First-principles data

Within DFT-r2SCAN, a Zn atom (bonded to 4 O; 3.91 Å from the defect) at an O vacancy (charge +2; the missing O was bonded to 1 In and 2 Ga; nearest metals Ga at 1.6 Å, Ga at 2.1 Å, In at 2.3 Å, In at 3.3 Å and Zn at 3.6 Å) in amorphous InGaZnO4 cooled from the melt at 270 K/ps (remark: such values missed their lab check; a learned potential made the glass; includes a lasting rearrangement of the glass; the sign means little, as η is near 1) is found to have a quadrupole coupling C_Q of ⁶⁷Zn of 32.5 MHz and a field-gradient asymmetry η of 0.90.